DFT results

With HISS, we obtain for inverse perovskite Sc$_{3}$InN a density of states within about 0.4 eV of the Fermi level of 0.394 states/eV per atom.